First-principles data

At the optPBE-vdW level, substitutional Lu on the Ta site in GaTa2C MAX phase (space group P6_3/mmc) (1 in 16) shows a substitutional energy of -0.23 eV.